r2SCAN gives the (110) facet of WRuGe$_2$ (space group No. 225) (6.5 Å film) an E$_{surf}$ of 1.13 J/m2.
r2SCAN gives a (101) film of SrNi2Ga2 (about 12 Å thick (on the ordered crystal's own axes), with In for the outermost Ga) (remark: doubtful) a density of electronic states g(E) within roughly 0.2 eV on either side of the Fermi level of 0.525 states/eV per atom.
LDA predicts that a neutral S interstitial (S$_\text{i}$) in Sr$_2$B$_2$S$_5$ (space group No. 1) (36-atom cell, from the pure elements) (remark: doubtful: it includes the strain energy of another functional's geometry) has a formation energy E$_f$ of -0.18 eV.
HSE06 gives a neutral In vacancy defect (Vac$_\text{In}$) in ZrAuIn (space group No. 194) (36-atom cell, from the pure elements) (remark: doubtful: it includes the strain energy of another functional's geometry) a formation energy E$_f$ of 1.18 eV.
vdW-DF2 predicts that a Cu-for-Mg substitution (Cu$_\text{Mg}$) in MgV$_2$O$_4$ (space group No. 141) (1 in 4) (remark: not the ground state) has a density of electronic states g(E) within roughly 0.4 eV on either side of the Fermi level of 0.608 states/eV per atom, an electron spin polarization in an energy window around E$_F$ of 92.89 %, a net μ$_{spin}$ per cell of 14.94 μ_B and a maximum site-projected spin moment of 1.740 μ_B.
HSE06 predicts that the (100) facet of RbNaS (space group No. 129) (11.6 Å film) has an ionization potential (IP) of 4.21 eV.
rVV10 predicts that a 2D sheet of Y$_2$O$_2$BrI (space group No. 99) (1 layer) has a formation energy from the elements of -3.06 eV/atom.
r2SCAN+D3(BJ) gives a P-for-Se substitution (P$_\text{Se}$) (next to 2 Hf and 1 Ti) in Hf$_3$TiS$_5$Se$_3$ (space group No. 8) (1 in 9) (remark: doubtful) a substitution energy E$_{sub}$ of 2.18 eV.
r2SCAN predicts that Y$_3$NiZn$_2$Al$_3$ (space group No. 189) has a formation energy from the elements of -0.59 eV/atom.
PBEsol gives MgZn$_5$Se$_4$Te$_2$ (space group No. 157) (remark: without LO-TO splitting) a highest phonon wavenumber at q = 0 (without LO–TO splitting) of 263 cm⁻¹.
r2SCAN gives Cu substituting for Pd (next to 4 Co, 5 Ni and 3 Pd) in Co2Pd3Ni3 (space group Cm) (1 in 9) a substitution energy E$_{sub}$ of 0.13 eV.
HSE06 predicts that Li substituting for Pt in L12 Pt3Ag (space group Pm-3m) (8.33% Li) has a density of electronic states g(E) within roughly 0.4 eV on either side of the Fermi level of 0.580 states/eV per atom.
MEAM (force field) predicts that FeNi$_4$ (space group No. 12) has a lowest zone-center optical phonon frequency (negative if imaginary) of 148.6 cm⁻¹.
LDA gives USb$_2$O$_6$ (space group No. 12) a theoretical minimum direct energy gap of 1.300 eV.
HSE06 gives a neutral Au vacancy defect (Vac$_\text{Au}$) in HfPdAu$_2$ (space group No. 59) (32-atom cell, from the pure elements) (remark: doubtful: it includes the strain energy of another functional's geometry) a formation energy E$_f$ of 1.76 eV.
HSE06 gives the (001) facet of HfGaAl (space group No. 129) (14.0 Å film) a density of electronic states g(E) within roughly 0.2 eV on either side of the Fermi level of 0.422 states/eV per atom.
HSE06 predicts that a F-for-O substitution (F$_\text{O}$) (site 2 of 4) in Cd$_2$SnSi$_2$O$_8$ (space group No. 12) (1 in 16) has a theoretical largest E$_g$ near the Fermi energy of 1.822 eV and a theoretical energy of the lowest unoccupied state relative to the highest occupied state of 0.000 eV.
SevenNet-l3i5 (machine-learned potential) predicts that the (110) surface of Sc5RuAu4 (space group P4/mmm) (9.3 Å film) has an E$_{surf}$ of 0.90 J/m2.
LDA predicts that the (110) facet of Ti$_4$CuGa$_5$ (space group No. 83) (17.5 Å film) has a density of electronic states g(E) within roughly 0.2 eV on either side of the Fermi level of 0.762 states/eV per atom.
optB88-vdW gives a thin film exposing the (110) face of Sc$_5$GeS$_4$ (about 12 Å thick ({210} on the underlying cubic axes), with In for the outermost Sc) a density of electronic states g(E) within roughly 0.2 eV on either side of the Fermi level of 0.240 states/eV per atom.
optB86b-vdW predicts that the (110) facet of Pb3SSeTe (space group C2/m, monoclinic) (d_slab = 12.4 Å) has an ionization potential (IP) of 4.80 eV.
r2SCAN gives Rh substituting for Sc in rock-salt ScSe (space group Fm-3m) (1 in 16) a lattice parameter a of 5.495 Å, an average distance from the impurity site to the 6 nearest atoms of 2.545 Å and a ΔV$_{atom}$/V$_{atom}$ of 1.398 %.
HSE12 predicts that the (001) surface of NbPtSi (space group Pnma) (14.7 Å film) has a density of electronic states g(E) within roughly 0.2 eV on either side of the Fermi level of 0.427 states/eV per atom.
r2SCAN+SOC predicts that the (010) facet of Sc$_2$InN$_3$ (space group No. 59) (4.5 Å film) has a conduction band minimum below the vacuum level of 2.28 eV.
SCAN+rVV10 predicts that La$_6$NSe$_3$S$_2$ (space group No. 12) has a density of electronic states g(E) within roughly 0.4 eV on either side of the Fermi level of 0.404 states/eV per atom.
r2SCAN gives Nb2AlCo5 (space group C222) a magnetization M of 0.46 μB/atom.
r2SCAN predicts that the (100) surface of Zr3CoGe2 (space group Pnma) (10.6 Å film) has an average distance from each atom to its closest neighbor of 2.526 Å, a slab thickness between the outermost nuclei of 10.36 Å and a minimum distance between any two atoms of 2.352 Å.
SOGGA11 predicts that a neutral Sn vacancy (site 2 of 3) in SnSi3 (space group P3m1) (36-atom cell) has a density of electronic states g(E) within roughly 0.4 eV on either side of the Fermi level of 0.209 states/eV per atom.
PBEsol gives LaMn$_4$Al$_8$ (space group No. 139) (remark: not the ground state) a lattice parameter a of 8.838 Å and a lattice parameter c of 5.133 Å. When it is measured, a = 9.02, c = 5.16 Å (ThMn12 type).
r2SCAN gives the (010) surface of Al2B2N3As (space group Cm) (4.0 Å film) (remark: doubtful: a label or description may not fit the structure that was computed) a slab thickness between the outermost nuclei of 4.647 Å.
HISS gives the (001) facet of TiMoSi (space group No. 62) (4.0 Å film) a density of electronic states g(E) within roughly 0.2 eV on either side of the Fermi level of 0.667 states/eV per atom.
LDA predicts that the (110) surface of anatase TiO2 (space group I41/amd) (6.7 Å film) has a conduction band minimum below the vacuum level of 4.59 eV. When TiO2 (anatase, I41/amd) is measured, the electron affinity is 3.9 eV.